| formula | space group | theory | result |
|---|---|---|---|
| orthorhombic AuScO₃ | Cmmm, no. 65 | r²SCAN | elastic constant (C44) 37.1 GPa; elastic constant (C55) 23.7 GPa; elastic constant (C66) 117 GPa |
| tetragonal Sc₂ZrGaC | P4/mmm, no. 123 | r²SCAN | absorption of a small sphere in water (400 to 700 nm) 9.2 μm²/μm³; absorption of a small sphere in water (700 to 1350 nm) 2.2 μm²/μm³ |
| orthorhombic Sb₆O₁₃ | Imm2, no. 44 | r²SCAN | electrons per atom (filled shells, Sb 5s) 1.0; band centre from the valence band top (filled shells, Sb 5s) -7.29 eV; electrons per atom (filled shells, Sb 5p) 1.2; band centre from the valence band top (filled shells, Sb 5p) -4.50 eV; electrons per atom (filled shells, O 2p) 5.0; band centre from the valence band top (filled shells, O 2p) -2.73 eV |
| tetragonal YPtIn₆ | P4/mmm, no. 123 | r²SCAN | states at the Fermi level per eV per atom of its element (Y 4d) 0.47; states at the Fermi level per eV per atom of its element (Pt 5d) 0.078; states at the Fermi level per eV per atom of its element (In 5s) 0.041; states at the Fermi level per eV per atom of its element (In 5p) 0.14 |
| hexagonal Ti₃Ni₂Cu₃ | P6̄2m, no. 189 | r²SCAN | volume 13.4 Å³ per atom |
| tetragonal Sc₃ZrPt₄ | I4/mmm, no. 139 | r²SCAN | absorption of a small sphere in water (400 to 700 nm) 30 μm²/μm³; absorption of a small sphere in water (700 to 1350 nm) 5.7 μm²/μm³ |
| monoclinic V₃C₂ | P2₁/m, no. 11 | r²SCAN | energy of formation -0.53 eV per atom |
| orthorhombic Li₄Si₂H | Cmmm, no. 65 | r²SCAN | mean Bader charge (Li) 0.86 e; mean Bader charge (Si) -1.25 e; mean Bader charge (H) -0.93 e |
| monoclinic AgCu₂HS₂O₁₀ | C2/m, no. 12 | r²SCAN | electron density of states mass 13 m_e; effective density of conduction states at 300 K 1.2e+21 per cm³; distance to the next conduction band 0.39 eV; hole mass 4.1 m_e; hole density of states mass 4.4 m_e; effective density of valence states at 300 K 2.4e+20 per cm³ |
| monoclinic NaSm₃Ti₂Sb₂O₁₄ | C2/m, no. 12 | r²SCAN | energy of formation -2.94 eV per atom |
| hexagonal Zr₃CoNiPdAl₃ | P6̄, no. 174 | r²SCAN | shear modulus 65.3 GPa; Young's modulus 170 GPa; Poisson ratio 0.30; density 6.52 g/cm³; hydrostatic bulk modulus 145 GPa; universal anisotropy index 1.3 |
| Cs2RbVO4 | P21/m | r2SCAN+SOC | valence spin splitting 0.00 meV; valence spin splitting coefficient α 0.00 eV Å; conduction spin splitting 0.00 meV; conduction spin splitting coefficient α 0.00 eV Å |
| cubic ScZrCuGa | F4̄3m, no. 216 | r²SCAN | permittivity at 633 nm (ε1) -0.33; permittivity at 633 nm (ε2) 17 |
| orthorhombic PtP₂ | Pnnm, no. 58 | r2SCAN shifted to the HSE06 gap | refractive index at long wavelengths 4.09; electronic permittivity 16.8; refractive index at 589 nm 5.70; birefringence at long wavelengths 0.189; birefringence at 589 nm 0.800; onset of direct absorption at 1 per μm 1.69 eV |
| rhombohedral Na₃Tl(NO₃)₄ | R32, no. 155 | r²SCAN | nearest neighbours (N–O) 1.25 Å; nearest neighbours (Na–O) 2.32 Å; nearest neighbours (Tl–O) 2.77 Å |
| orthorhombic Pt₂NiSi | Fmmm, no. 69 | r²SCAN | mean Bader charge (Pt) -0.64 e; mean Bader charge (Ni) 0.12 e; mean Bader charge (Si) 1.17 e |